* KFeSe2O8 (R-3, #148): HSE theoretical VBM–CBM gap 3.94 eV
* Ti2PS10 (P2_12_12, #18): HSE theoretical VBM–CBM gap 1.72 eV
* PuTl2RbF6 (P2_1/c, #14): r²SCAN theoretical VBM–CBM gap 1.02 eV
* Sn3Ba4O10 (Cmce, #64): r²SCAN theoretical VBM–CBM gap 3.70 eV
* Ca2TiVO6 (P21/m): HSE theoretical VBM–CBM gap 2.10 eV
* Ga2CaBr8 (C2/m, #12): HSE theoretical VBM–CBM gap 4.29 eV
* AgFeCa2N (P4/mmm, #123): HSE theoretical VBM–CBM gap 0.00 eV
* BiYO4 (C2/c, #15): GW (G0W0@r2SCAN) theoretical VBM–CBM gap 2.37 eV
* α-terbium(III) sulfide: HSE (remark: 4f levels left out) theoretical VBM–CBM gap 1.49 eV
* Zn2Rb2Cs4O5 (C2/m, #12): HSE theoretical VBM–CBM gap 3.03 eV
* Ac4BCl5 (Immm, #71): HSE theoretical VBM–CBM gap 0.00 eV
* In3Sr (Cmcm, #63): r²SCAN theoretical VBM–CBM gap 0.00 eV
* SnY3Li3S8 (R-3m, #166): HSE theoretical VBM–CBM gap 1.68 eV
* Pu2CuTlS4 (Cmcm, #63): r²SCAN theoretical VBM–CBM gap 0.48 eV
* Cr2TlRb3Br9 (P-3m1, #164): r2SCAN+U+rVV10 theoretical VBM–CBM gap 0.00 eV
* AgAs2F12 (P-1, #2): HSE theoretical VBM–CBM gap 2.99 eV
* Ba3Ga2Si3 (Cmcm): HSE theoretical VBM–CBM gap 0.00 eV
* Li6NBr3 (P2_1/c, #14): r²SCAN theoretical VBM–CBM gap 2.89 eV
* NpHCl6 (P-1): HSE theoretical VBM–CBM gap 2.85 eV
* LiRaH3 (Pm-3m): HSE theoretical VBM–CBM gap 3.38 eV
* Y2RaF8 (C2/m, #12): HSE theoretical VBM–CBM gap 9.37 eV
* PtPd5 (Cmmm, #65): HSE theoretical VBM–CBM gap 0.00 eV
* BiMg2SbO6 (R3): r²SCAN theoretical VBM–CBM gap 2.93 eV
* SnCdSr2Cl8 (P2/m, #10): HSE theoretical VBM–CBM gap 4.13 eV